Calculated properties

Crystal & Symmetry & System & Method & Remark & Surface energy per unit area [J/m2] \\
\hline
rhombohedral NdOF & R-3m & (0001) surface, 13.0 Å film & r2SCAN & doubtful: the cell isn't fully relaxed & 1.0 \\
monoclinic NaLiZnSe2(110) slab & C2/m & 15.2 Å thick & PBEsol & - & 0.5 \\
(100) Mg$_8$Bi surface & I4/mmm & slab thickness = 4.9 Å & PBEsol & - & 0.8 \\
(100) BaSrMgAs$_2$ surface & Cmc2$_1$ & slab thickness = 4.5 Å & r2SCAN & - & 0.7 \\
Fe8Sn & I4/mmm & (100) surface, 11.3 Å film & PET-OMat-S (machine-learned potential) & - & 2.2 \\
(110) Ba$_4$Mg$_5$La surface & P4/mmm & slab thickness = 5.9 Å & SOGGA & doubtful: it includes the strain energy of another functional's geometry & 0.5 \\
(100) Pt$_2$PdB surface & Cmcm & slab thickness = 8.4 Å & mBEEF & doubtful: it includes the strain energy of another functional's geometry & 1.6 \\
AgCdInS3 & Cm & (010) surface, 6.1 Å film & HISS & doubtful: it includes the strain energy of another functional's geometry & 0.5 \\